Computed values

Compound  Symmetry  Case  Method  E(compound) − E(competing-phase mixture) in DFT-LDA [meV atom⁻¹]
Ag3BiTe3  R-3  compare: mixture  LDA against the same mixture relaxed again  43
YHf2N3  P-3m1  compare: mixture  LDA against the same mixture relaxed again  7
Heusler Ni2TiIn  -  compare: mixture  LDA against the same mixture relaxed again  23
Al4SiC4  Pnma  compare: mixture  LDA against the same mixture relaxed again  29
CrAl3  I4/mmm  compare: mixture  LDA against the same mixture relaxed again  -71
NdFe6Ga6  Immm  compare: mixture  LDA against the same mixture relaxed again  -30
CsLaTe2  R-3m  compare: mixture  LDA against the same mixture relaxed again  -71
MoZn7  Fm-3m  compare: mixture  LDA against the same mixture relaxed again  18